Simulation summary

formula & symmetry & case & theory & remark & result & measured \\
\hline
Nb4As3N & P63/mmc & - & r²SCAN & - & density 7.96 g/cm³; energy above competing phases 86 meV/atom; cohesive energy 5.73 eV/atom; states at Fermi level 0.30 per eV per atom & - \\
YWB4 & P6/mmm & - & r²SCAN & - & formation energy -0.48 eV/atom & - \\
LuAu2ScSe4 & P21/c & - & r²SCANh & - & magnetic moment 0.00 μB/atom & - \\
LaSbSiO6 & P6322 & - & r²SCAN & - & magnetic moment 0.00 μB/atom & - \\
Sr2Nd4Y2Bi4O6Te & I4/mmm & - & r²SCAN, from the optical spectrum & - & plasma energy of the free electrons 4.40 eV & - \\
MgReC2 & P63/mmc & - & r²SCAN & - & formation energy 0.29 eV/atom & - \\
ordered Be2Al2CSe1.5S1.5 & Pmm2 & - & HSE & - & computed band gap 2.08 eV & - \\
Cu2GeO3 & C2/c & - & HSE & - & computed band gap 1.63 eV & - \\
CdAsP & I212121 & - & r²SCAN & - & volume 23.9 Å³/atom & - \\
AgCu2Sc3Se6 & C2/m & - & r²SCAN & - & formation energy -1.27 eV/atom & - \\
FeInSn2O6 & R3 & - & r²SCAN & - & bulk modulus 152 GPa & - \\
Ba3La2Ge2Se4 & R3m & - & r²SCAN+rVV10 & - & formation energy -1.88 eV/atom & - \\
ordered Sc0.25Al0.75N & Pmn21 & - & GGA-PBEsol & - & density 3.35 g/cm³; energy above competing phases 117 meV/atom & - \\
copper(I) vanadate & Cm & - & r²SCAN+U & - & density 5.51 g/cm³; energy above competing phases 3 meV/atom & - \\
Zr2TiGeO8 & I-42m & (100) surface plane & r²SCAN & - & ionization potential 7.66 eV & - \\
Ba3Ti3O6(BO3)2 & P-62m & (10-11) surface plane & r²SCAN & may be polar & surface energy 1.22 J/m2 & - \\
Li2NiGeO4 & P4122 & - & r²SCAN & - & density 5.00 g/cm³; energy above competing phases 5 meV/atom; cohesive energy 4.77 eV/atom & - \\
double perovskite Sr2YIrO6 & P21/c & - & phonons alone in PBEsol, with the spins held in order, at 300 K & - & phonon-limited mean free path of electrons at 300 K 5.0 nm; phonon-limited resistivity at 300 K 80.58 μΩ cm & - \\
Bi2GaO5 & C2/c & - & r²SCAN & - & volume 15.5 Å³/atom & - \\
HfTaNi & P4/mbm & (101) surface, no spin & r²SCAN & - & surface energy 2.41 J/m2 & - \\
ordered CdSe0.25S0.75 & R3m & - & r²SCAN+rVV10 & - & formation energy -0.76 eV/atom & - \\
Sr7Ca4W2Re2O24 & I41/a & (001) surface plane & r²SCAN & - & surface energy 1.74 J/m2 & - \\
U2Mn2C3 & C2/m & (001) surface plane & r²SCAN & - & surface energy 1.73 J/m2 & - \\
ordered Sr0.5Ca1.5AlGeO6 & P-4m2 & - & G₀W₀@r²SCAN & - & narrowing of the bands at the Fermi level by G0W0 from r2SCAN 9 %; occupied bandwidth by G0W0 from r2SCAN 7.62 eV; quasiparticle weight Z at the Fermi level by G0W0 from r2SCAN 0.49 & - \\
VSbO5 & P21/c & gap: HSE06, wavelength: 270, period: 100, width: 30, height: 150 & Meep, on r²SCAN with the gap of HSE06 & - & wire-grid extinction ratio at 270 nm 39.2 dB; wire-grid transmittance at 270 nm 47 % & - \\
Sc2Mo2C3 & C2/m & spin-orbit: if heavy & anisotropic Eliashberg theory in r²SCAN & - & superconducting temperature by anisotropic Eliashberg theory in r2SCAN, with any correction for spin-orbit coupling 0.0 K & - \\
ScTi2B4C & P63/mmc & - & r²SCAN & - & phonon-limited resistivity at 300 K along the best direction in r2SCAN 10.17 μΩ cm & - \\
YNb3O6 & P6322 & - & HSE & - & volume 12.6 Å³/atom & - \\
Cu2BeSiSe4 & I-42m & temperature: 300 & Boltzmann equation in PET-MAD, on a structure that the potential relaxed and DFT didn't & - & share of the lattice thermal conductivity that is tunnelling between modes at 300 K by the Boltzmann equation in a learned potential 1.48 %; share of the heat-carrying phonons' scattering that is by four-phonon collisions at 300 K by the Boltzmann equation in a learned potential 12.0 %; free path beyond which half of the heat is carried at 300 K by the Boltzmann equation in a learned potential 112.8 nm; lattice thermal conductivity along a at 300 K by the Boltzmann equation in a learned potential 8.87 W/(m K); lattice thermal conductivity along b at 300 K by the Boltzmann equation in a learned potential 8.87 W/(m K); lattice thermal conductivity along c at 300 K by the Boltzmann equation in a learned potential 7.06 W/(m K) & - \\
CoNi & Pmma & (001) surface plane & r²SCAN & - & work function 4.82 eV & - \\
HfAs2S2 & P-3m1 & - & r²SCAN+rVV10 & - & formation energy -1.08 eV/atom & - \\
w-boron nitride & - & - & r²SCAN & - & density 3.49 g/cm³; energy above competing phases 78 meV/atom; cohesive energy 6.79 eV/atom & density 3.48 g/cm³ (wurtzite, 300 K); BN (cubic, F-43m): cohesive energy 6.5 eV per atom (corrected for zero-point energy) \\